DFT results

When trigonal Sr₂TeI₂ (space group P3̄m1) ((0001) biaxial strain, ε = +1%) is calculated with r2SCAN+rVV10, the strain energy is 0.882 meV atom⁻¹ and the mean in-plane normal stress in the tension-positive convention is 0.358 GPa.